Calculated properties

AuBiPI (R3m) by PBEsol -> density of states N(E) averaged over approximately EF ± 0.2 eV 0.141 states/eV per atom
NbW2Mo (Pm), at 4 GPa by PBE -> density of states N(E) averaged over approximately EF ± 0.2 eV 0.425 states/eV per atom, mean Fermi velocity ⟨vF⟩ 7.540 10⁵ m/s
Li2FeCuO4 (I-4m2) by PBEsol -> density of states N(E) averaged over approximately EF ± 0.2 eV 0.564 states/eV per atom, spin polarisation in the vicinity of the Fermi level -27.32 %, largest on-site spin moment 2.791 μ_B
Ta2NbN3 (P-6) by PBEsol+SOC -> density of states N(E) averaged over approximately EF ± 0.2 eV 0.118 states/eV per atom
Ni5CoSi2Ge (Amm2), on the lattice of Pd5CoSi2Ge by revPBE -> density of states N(E) averaged over approximately EF ± 0.2 eV 0.678 states/eV per atom
NaCl-type CeSb, +2% biaxial strain in the (001) plane by TPSS -> density of states N(E) averaged over approximately EF ± 0.2 eV 3.926 states/eV per atom, mean Fermi velocity ⟨vF⟩ 0.563 10⁵ m/s, spin polarisation in the vicinity of the Fermi level 93.03 %, largest on-site spin moment 0.791 μ_B, strain energy Es 8.123 meV/atom, average in-plane normal stress (+ tensile, − compressive) 3.014 GPa; vs experiment: unstrained CeSb (NaCl structure, Fm-3m): ordered moment = 2.06 μB (for Ce)
L12 MnNi3 (Pm-3m) by PBEsol -> density of states N(E) averaged over approximately EF ± 0.2 eV 1.122 states/eV per atom, spin polarisation in the vicinity of the Fermi level 10.21 %, largest on-site spin moment 3.059 μ_B, intraband plasma frequency ωp (isotropic average) 5.254 eV, direction-averaged ρλ 7.243 10⁻¹⁶ Ω m²; vs experiment: ordered moment = 3.18 μB (Cu3Au type, ordered, for Mn, 298 K, neutron diffraction)
NiCuIn (P63/mmc) by WC -> density of states N(E) averaged over approximately EF ± 0.2 eV 0.484 states/eV per atom
gamma-CuTi-type TiAg, +0.8% biaxial strain in the (110) plane by PBE -> density of states N(E) averaged over approximately EF ± 0.2 eV 0.501 states/eV per atom, mean Fermi velocity ⟨vF⟩ 3.552 10⁵ m/s, strain energy Es 0.742 meV/atom, average in-plane normal stress (+ tensile, − compressive) 0.688 GPa
FeCoB2 (P21/m), -1.6% biaxial strain in the (001) plane by PBE -> density of states N(E) averaged over approximately EF ± 0.2 eV 0.645 states/eV per atom, spin polarisation in the vicinity of the Fermi level -64.23 %, largest on-site spin moment 1.106 μ_B, strain energy Es 5.665 meV/atom, average in-plane normal stress (+ tensile, − compressive) -7.366 GPa
rock-salt InN (Fm-3m) by LDA (remark: doubtful) -> density of states N(E) averaged over approximately EF ± 0.2 eV 0.032 states/eV per atom
Nb2AlC MAX phase (P63/mmc) by PBEsol -> density of states N(E) averaged over approximately EF ± 0.2 eV 0.395 states/eV per atom
Ni3Sn2Sb2 (C2/m) by revTPSS -> density of states N(E) averaged over approximately EF ± 0.2 eV 0.421 states/eV per atom
RuCo (Pm), +0.75% biaxial strain in the (001) plane by PBEsol -> density of states N(E) averaged over approximately EF ± 0.2 eV 1.363 states/eV per atom, spin polarisation in the vicinity of the Fermi level -10.00 %, largest on-site spin moment 1.478 μ_B, strain energy Es 2.679 meV/atom, average in-plane normal stress (+ tensile, − compressive) 4.642 GPa
B2 NiAl (Pm-3m), -2% uniaxial strain along [111] by r2SCAN -> density of states N(E) averaged over approximately EF ± 0.2 eV 0.388 states/eV per atom, mean Fermi velocity ⟨vF⟩ 7.563 10⁵ m/s
CoPtGeSi (P21) by r2SCAN -> density of states N(E) averaged over approximately EF ± 0.2 eV 0.359 states/eV per atom